| Compound | Space group | Theory | min. optical phonon freq. at Γ (imag. as negative) [1/cm] |
|---|---|---|---|
| AlMo5Nb6 | Immm | DFT-PBEsol | 135.2 |
| AlIr2W | P4/mmm | PET-MAD-S 1.6 (machine-learned potential) | 100.2 |